Computed values

Formula	Symmetry	System	Method	Remark	Total energy with respect to the P4/mmm configuration with 33% unlike-atom pairs [meV/atom]
BaSrHf2O6	Fm-3m	-	DFT (PBE)	-	3.052
KLaTi<sub>2</sub>O<sub>6</sub>	P4/mmm, no. 123	P4/mmm-ordered, unlike-pair fraction 67%	BLYP	-	18.44
Ba<sub>2</sub>FeNbO<sub>6</sub> (barium iron niobate)	P4/mmm, no. 123	P4/mmm-ordered, unlike-pair fraction 67%	TPSS	doubtful: it includes the strain energy of another functional's geometry	-1.168
ScBa<sub>2</sub>BiO<sub>6</sub>	P4/mmm, no. 123	P4/mmm-ordered, unlike-pair fraction 67%	DFT (r2SCAN)	-	-24.54
RuCoAl<sub>2</sub>	P4/mmm, no. 123	P4/mmm-ordered, unlike-pair fraction 67%	DFT (PBE)	doubtful: it includes the strain energy of another functional's geometry	-11.47
BaSrTi<sub>2</sub>O<sub>6</sub> (BST50)	P4/mmm, no. 123	P4/mmm-ordered, unlike-pair fraction 67%	DFT (PBEsol)	-	3.484